Simulation summary

formula  space group  system  method  E_ads(H2, molecular) (MLIP energies and geometries) [eV]
Zr4Zn2N (111)  Fd-3m, no. 227  -  PET-MAD  -0.43
IrPd2Be3  P4/mmm  (001) surface  PET-MAD  -0.15
α-MoSi2  I4/mmm  (110) surface  PET-MAD  -0.68
MnNi4Ga3 (01-18)  R-3m, no. 166  -  PET-MAD  -0.90